- rhombohedral Sr3Gd4O9 (space group R3): r2SCAN meta-GGA magnetic moment 0.0 μB/atom
- tetragonal La8SnBi5 (space group I-4), (101) facet, Bi-terminated, with LaBi beneath: r²SCAN+rVV10 work function 3.6 eV
- trigonal BaIr2O6 (space group P-31m): r2SCAN meta-GGA magnetic moment 0.0 μB/atom
- tetragonal SrSnF4 (space group P4/nmm), (102) facet, F-terminated, with F and F beneath: r²SCAN+rVV10 filled surface states above valence top 0.44 eV, tensile surface stress averaged over directions 0.8 N/m
- wurtzite-derived MgGeN2, (110) facet, MgN-terminated, with Mg beneath, from the bulk band edges: r2SCAN meta-GGA ionization potential 5.4 eV
- orthorhombic Sr2Ta2O7 (space group Cmcm), (010) facet, Sr-terminated, with 2 O beneath, from the bulk band edges: r2SCAN meta-GGA electron affinity 3.2 eV
- InGaZnO4 (space group P2/m), Zn on Ga's site next to a vacancy of Ga, an ordered alloy: HSE06 hybrid DFT (remark: the host may rearrange around Zn_Ga–v_Ga(-1); the host may rearrange around v_Ga(0); v_Ga can rearrange into a lower defect) binding energy (positive if they attract) (Zn_Ga(-1) + v_Ga(0) → Zn_Ga–v_Ga(-1)) 0.19 eV
- monoclinic ordered Hf0.5Zr0.5O2 (space group Pc), W dopant on a Hf site complexed with an O vacancy, ordered arrangement of the alloy atoms: HSE06 hybrid DFT (remark: some electrons of W_Hf–v_O(-3) may be the host's own) transition level above valence band (-2/-3) 4.93 eV, transition level below conduction band (-2/-3) 0.65 eV
- TiSi (space group Cmcm), dilute B solute on Si's site: r2SCAN meta-GGA heat of solution at saturation 1.00 eV, change of volume -8.5 Å³ per solute atom, strongest binding with a neighbouring vacancy -0.01 eV
- Y2O3 (space group Ia-3), B migration by the interstitial mechanism, bixbyite, charge +3: HSE06 hybrid DFT migration barrier (in all three dimensions) 2.28 eV
- baddeleyite-type HfO2, F dopant on an O site complexed with a S dopant on an O site: r2SCAN meta-GGA (remark: F_O–S_O(+7) is lower with its parts further apart; F_O–S_O(+7) may not be converged; the host may rearrange around S_O(+6); S_O(+6) may not be converged; a level of F_O–S_O may be missing) binding energy (positive if they attract) (F_O(+1) + S_O(+6) → F_O–S_O(+7)) -0.99 eV
- orthorhombic AgPdGaO4 (space group Imma), (110) facet, terminated by a half-occupied layer of Ag, with 2 O beneath, from the bulk band edges: HSE06 hybrid DFT ionization potential 6.2 eV
- Al4CON2 (space group I-42m), (110) surface, ending in Al2CO over Al2N2, from the bulk band edges: r2SCAN meta-GGA ionization potential 5.9 eV
- Ag6Te2Se (space group C2/c): r²SCAN+rVV10 exfoliation energy 25.5 meV/Å², exfoliation energy 83 meV/atom, exfoliation energy from a better stacking 26.9 meV/Å²
- orthorhombic ZnBeTe2 (space group Pmn21), F dopant on a Te site, 2a (0, 0.39, 0.27): r²SCAN+rVV10 with HSE06 band edges transition level above valence band (+1/-1) 1.23 eV, transition level below conduction band (+1/-1) 1.39 eV
- diamond-cubic C, Ar_i migration, neutral: CCSD(T) embedded in RPA+ (remark: At the highest saddle the closed shell isn't the lowest electronic state; r2SCAN's value in the smaller cell, where this and the later corrections are taken, differs from the larger cell's by 0.23 eV) migration barrier (in all three dimensions) 2.74 eV